First-principles data

When BaCaSn2O6 [P4/mmm] is calculated with mBJ (remark: doubtful), the directionally averaged hole effective mass (harmonic mean) is 1.348 m₀.

We ran PBEsol on Li4SiGeO6 [Cm] (-1.2% uniaxial strain along [001]) and found that its directionally averaged hole effective mass (harmonic mean) is 2.404 m₀, its E_strain is 0.575 meV per atom and its uniaxial normal stress (compression negative) is -1.249 GPa.

We ran optB88-vdW on trigonal SnTiS2Se2 [#156] (in the unit cell of HfSnS2Se2) and found that its directionally averaged hole effective mass (harmonic mean) is 0.202 m₀.

When rhombohedral ordered Mg0.6Zn0.4S0.6Se0.4 [#160] is calculated with revTPSS, the directionally averaged hole effective mass (harmonic mean) is 0.450 m₀.

When tetragonal Al6GaAs7 [#119] is calculated with PBEsol, the directionally averaged hole effective mass (harmonic mean) is 0.213 m₀.

We ran PBE+D3(BJ) on hexagonal ordered In0.5Ga0.5Se [#186] and found that its directionally averaged hole effective mass (harmonic mean) is 0.137 m₀, its Hill shear modulus is 16.25 GPa, its modulus of elasticity (Hill average) is 41.03 GPa, its elastic stiffness constant C11 is 74.43 GPa and its elastic stiffness constant C12 is 22.07 GPa.

When monoclinic NbS2Cl2 [#12] is calculated with PBE+D3(BJ) (remark: doubtful), the directionally averaged hole effective mass (harmonic mean) is 2.190 m₀.

We ran LDA on a 2D form of MoTe2 (uniaxial strain of -0.8% in the sheet plane, transverse to the shortest primitive vector) and found that its directionally averaged hole effective mass (harmonic mean) is 0.667 m₀, its E_strain is 0.641 meV per atom and its uniaxial stress (tension positive) is -0.727 N/m.

When trigonal Lu2Ge2O5 [#164] (pressure: 4.5 GPa) is calculated with PBE (remark: doubtful), the directionally averaged hole effective mass (harmonic mean) is 1.534 m₀.

When trigonal In2Ge2O5 [#164] is calculated with rev-vdW-DF2, the directionally averaged hole effective mass (harmonic mean) is 1.238 m₀.

When rhombohedral Al3LuO6 [#146] ((11-20)-plane biaxial strain: +2.25%) is calculated with mBJ (remark: doubtful), the directionally averaged hole effective mass (harmonic mean) is 3.594 m₀.

We ran PBE+D3(BJ) on CdZn3Te4 [Cm] (at 12 GPa) and found that its directionally averaged hole effective mass (harmonic mean) is 0.205 m₀.

We ran mBJ on HfSnGe2O8 [I-4] (remark: doubtful) and found that its directionally averaged hole effective mass (harmonic mean) is 1.614 m₀.

We ran PBEsol on orthorhombic Hf2PbBaO6 [#38] (remark: doubtful) and found that its directionally averaged hole effective mass (harmonic mean) is 1.601 m₀.

When perovskite ScGdO3 (ε_[010] = -0.8%, uniaxial) is calculated with PBEsol (remark: doubtful), the directionally averaged hole effective mass (harmonic mean) is 1.029 m₀.

We ran vdW-DF on anatase-type SnO2 [I41/amd] and found that its directionally averaged hole effective mass (harmonic mean) is 4.572 m₀.